Formula  Symmetry  System  Functional  Remark  Result  measured
TiP-type ZrAs  P63/mmc, #194  (20-21) face  DFT (r2SCAN)  -  γ_surf 1.29 J/m2  -
Cu2GaAlSe4  I-4, #82  -  phonons at Γ and the response to a field (r2SCAN)  -  static dielectric constant used in AMSET 10.2; effective POP energy 33 meV  -
CdInCrS4  Imma, #74  -  r2SCAN, with PBEsol+U's ε∞  -  top of the phonon spectrum at Γ with the LO–TO correction applied 372 cm-1; highest principal index of refraction 2.91  -
ordered Sc0.5Al0.5N  Pmc21, #26  -  hybrid DFT (HSE06)  -  lattice thermal conductivity (LTC) along the highest-LTC direction, HSE06-BTE, 300 K 61.49 W/(m K)  -
ZnIn2SeS3  P2/m, #10  -  r2SCAN+rVV10  -  heat of formation -0.80 eV atom⁻¹  -
antifluorite Mg2Ge  Fm-3m  -  evGW0 from r2SCAN  -  minimum direct band gap (evGW0) 1.98 eV  smallest direct gap = 1.64 eV
Mn2Pd5Zn  Cmmm  -  DFT (r2SCAN)  -  heat of formation -0.50 eV atom⁻¹  -
In6S7  P21/m, #11  wavelength: 850, thickness: 600, diameter: 5, bias: 1.2, gap: HSE06, bands: hse06, electron mobility: 2300, hole mobility: 1200  a photodiode's simulation (drift-diffusion from r2SCAN+rVV10 and HSE06, with an input set by hand)  with an input set by hand  PD bandwidth 65.97 GHz; QE at 850 nm 65 %; product of 3 dB bandwidth and QE 43.03 GHz; photocurrent density at saturation 49077.1 A/cm²  -
Y3Te2  R-3m, #166  -  DFT (r2SCAN)  the magnetic order is undecided  net magnetic moment μ 0.00 μB per atom  -
Sr2PdO4  I4/mmm, #139  -  DFT (r2SCAN)  -  cell volume per atom 13.9 Å³ per atom  -
ZnAlSbTe  Pmn21  temperature: 300  r2SCAN+rVV10  -  κ_L along the highest-κ direction at 300 K (r2SCAN, BTE) 15.61 W/(m K); isotopically pure average lattice thermal conductivity at 300 K (r2SCAN, BTE) 15.55 W/(m K); four-phonon (4ph) share of scattering among the phonons responsible for heat transport at 300 K from the Peierls–Boltzmann equation in r2SCAN 14.4 %; phonon mean free path at 50% cumulative lattice thermal conductivity at 300 K (BTE, r2SCAN) 227.9 nm; BTE-calculated LTC along the a axis at 300 K using r2SCAN 15.61 W/(m K); κ_lat,b (300 K, BTE, r2SCAN) 14.82 W/(m K)  -
α-ZnP2  P43212, #96  -  DFT (r2SCAN)  -  net magnetic moment μ 0.00 μB per atom  -